With MS-PBEl, we obtain for O substituting for N (next to 6 Hf) in Hf3ZrCN2 in R3m (1 in 8) (remark: doubtful: it includes the strain energy of another functional's geometry) a substitution energy of -1.35 eV. Calculations on the point defect Mo_Ti in ilmenite-type ZnTiO3 (site fraction 1/8) with vdW-DF-cx (remark: doubtful: it includes the strain energy of another functional's geometry) yield a substitution energy of 5.00 eV. Calculations on the point defect Sn_As in Sc8As3SeS4 in R-3m (site fraction 1/6) with PET-OMat-S (machine-learned potential) yield a substitution energy of 2.11 eV. With MS-PBEl, we obtain for Zn substituting for Al in BaMg5Al2 in Immm (1 in 16) (remark: doubtful: it includes the strain energy of another functional's geometry) a substitution energy of -0.04 eV. Calculations on the point defect Br_S in chalcopyrite CuInS2 in I-42d (site fraction 1/16) with r2SCAN+SOC yield a substitution energy of 1.29 eV. With MACE-MPA-0 (machine-learned potential), we obtain for N substituting for C (next to 3 Si and 1 Ti) in NbTi2SiC4 in P3m1 (1 in 16) a substitution energy of -2.00 eV. With HSE06 hybrid DFT, we obtain for the point defect Mn_S (site 1 of 3) in TiS3 in P2_1/m (site fraction 1/24) (remark: doubtful: it includes the strain energy of another functional's geometry) a substitution energy of 0.20 eV. With HSE06 hybrid DFT, we obtain for the point defect Ga_Si in La2Ni2GeSi in P4mm (site fraction 1/4) a substitution energy of 0.44 eV. With r2SCAN meta-GGA, we obtain for the point defect Hf_Sc (14-fold site) in Sc3VRu4 in P4/mmm (site fraction 1/12) a substitution energy of -0.56 eV. Calculations on the point defect Bi_Zn in ZnGeO3 ilmenite (site fraction 1/8) with HSE06 hybrid DFT yield a substitution energy of 4.80 eV. Calculations on Sn substituting for Ga (site 1 of 2) in Sc3GaO6 in R-3 (1 in 4) with r2SCAN meta-GGA yield a substitution energy of 3.76 eV. With HSE06 hybrid DFT, we obtain for the point defect Mo_Nb in Nb2Ni in I4/mcm (site fraction 1/16) a substitution energy of 0.44 eV. Calculations on the point defect Ru_Ir in NiAs-type IrSb (site fraction 1/24) with optB86b-vdW (remark: doubtful: it includes the strain energy of another functional's geometry) yield a substitution energy of 0.25 eV. Calculations on the point defect Ir_Pt in Pt2Al in Fm-3m (site fraction 1/16) with MACE-MPA-0 (machine-learned potential) yield a substitution energy of 0.94 eV. Calculations on the point defect Ge_C in YMn2Al2C in P4/mmm (site fraction 1/4) with r2SCAN meta-GGA yield a substitution energy of -0.62 eV. Calculations on Sb substituting for Te in SnTe2 in Pa-3 (1 in 16) with PET-OMAD-S (machine-learned potential) yield a substitution energy of -0.04 eV.